Simulation summary

amorphous InGaZnO4 surface with OH at an areal density of 6.9 nm⁻², surface O atom (bonded to Cl of the adsorbate; accepting an H bond from O; 1.5 Å above the adsorbate-free surface's top heavy atom) beside reacted ClF3 (split into ClF2O (with O from the slab, on In) and F (on In)), adsorption density 0.86 nm⁻² by r²SCAN+rVV10 (remark: one small patch, and a learned potential made the glass; the surface is metastable, as it has a lower form; other products may be lower) => surface–adsorbate O–Cl bond length 1.52 Å, d(H···A) of the H-bond accepted from O 1.51 Å